When an O atom (neighbours Ga at 1.84 Å (which has 4 O), Ga at 1.92 Å (4 O), In at 2.09 Å (5 O); 2.4 Å from the defect) at an O vacancy (charge +2; the missing O was bonded to 2 In and 1 Ga; nearest metals In at 2.2 Å, In at 2.2 Å, Ga at 2.3 Å, Ga at 3.5 Å and Ga at 3.5 Å) in a-InGaO (In:Ga = 1:1) is calculated with r²SCAN (remark: such values missed their lab check; a learned potential made the glass), the ¹⁷O QCC (C_Q) is 6.34 MHz and the asymmetry η_Q of the quadrupole coupling tensor is 0.36.
We ran r²SCAN ΔSCF on r²SCAN+rVV10 geometries on an N atom (in H6NSi3; bonded to 3 Si, and to Mo of the surface) of reacted trisilylamine (split into H7NSi3 (on Mo) and 2 × H (on Mo)) on pristine molybdenum (110) substrate (coverage 0.89 per nm²) (remark: its lab check passed, but had no case like this; other products may be lower) and found that its nitrogen 1s electron binding energy below the Fermi level after calibration against a single experimental peak is 397.26 eV.
When a gain peak (mostly the scissor of NH2 bonded to Si) in the infrared difference spectrum (after less before, reacting groups only, field normal to the surface, 20 cm-1 line width) of the step N-H* + Hf(NEtMe)4 → N-Hf(NEtMe)3* + HNEtMe on β-Si3N4(0001) with NH2 and NH coverages of 6.0 and 6.0 nm⁻² (1.5 nm² cell) is calculated with r²SCAN+rVV10 (remark: not checked against measurements; the product may have lower forms), the IR band strength gained per cell, quoted for a single line with the same peak height is 23 km/mol.
We ran r²SCAN+rVV10 on barium-doped Hf0.5Zr0.5O2 in the polar Pca2_1 phase, Ba on 3.12% of cation sites with compensating V_O on 1.56% of O sites ((001) film at -1% biaxial strain, one quasi-random Zr16Hf15BaO63 cell) and found that its density is 8.214 g/cm^3 and its effective frequency of the polar lattice vibrations is 312 cm-1.